Simulation summary

crystal; space group; theory; remark; result
UIr2Si2; I4/mmm; r2SCAN meta-GGA; -; "abs. cross section per particle volume (small sphere in water, 400–700 nm) 13 μm²/μm³; abs. cross section per particle volume (small sphere in water, 700–1350 nm) 4.0 μm²/μm³"
Ni3PtZn4; Pmmm; r2SCAN meta-GGA; -; "interband ε2 at 3 eV 8.5; interband ε2 at 5 eV 9.3"
MnSmCsSe3; No. 63; r2SCAN+rVV10; -; "modulus of the manganese nuclear quadrupole coupling e²Qq/h 27.2 MHz; Mn NQR frequency ν_NQR (highest line) 8.08 MHz"
Sc2RhPt9; P4/mmm; r2SCAN meta-GGA; -; "zz component of the Sc electric-field-gradient tensor in its principal axis system -0.30 ×10²¹ V/m²; asymmetry parameter of the electric field gradient at Sc 0.00; modulus of the scandium nuclear quadrupole coupling e²Qq/h 1.61 MHz; Sc NQR frequency ν_NQR (highest line) 0.346 MHz; zz component of the Rh electric-field-gradient tensor in its principal axis system 1.43 ×10²¹ V/m²; asymmetry parameter of the electric field gradient at Rh 0.00"
SrRhIrGa2; P4/nmm; r2SCAN meta-GGA; metallic, and in good metals electrons carry most of the heat; "bulk-to-shear modulus ratio 3.05; longitudinal sound velocity 4.28 km s⁻¹; transverse elastic wave velocity vt 2.04 km s⁻¹; average speed of sound 2.30 km s⁻¹; TD 256 K; lower limit of lattice thermal conductivity 0.65 W/m-K"
Zn6Au6Ag; No. 191; r2SCAN meta-GGA; -; "real part ε1 of the complex permittivity for 633 nm light -20; optical dielectric constant (imaginary part, 633 nm) 19"
Mo2Te3Se; P3m1; r2SCAN+rVV10; -; bulk elastic modulus 42 GPa
HgLi2K3F9; No. 164; r2SCAN meta-GGA; -; "distance to the convex hull 23 meV atom⁻¹; E_coh 3.35 eV atom⁻¹; density ρ 3.99 g/cc; ΔEf with SOC -2.420 eV atom⁻¹"